Calculated properties

Compound & System & Functional & Remark & Number of cleaved back bonds in the supercell \\
\hline
AlN(0001), with NH2 on three in four of the top Al atoms and NH3 on the rest, after replacing 9.0 NH2 per nm² by Cl & 1.00 nm² cell & r²SCAN+rVV10 & the polar slab has an unscreened field & 0.0 \\
hydroxylated monoclinic HfO$_{2}$($\bar{1}$11) (2.3 terminal + 2.3 bridging OH nm⁻²) after adsorbing 3.1 HF nm⁻² & 1.31 nm² cell & r²SCAN+rVV10 & - & 0.0 \\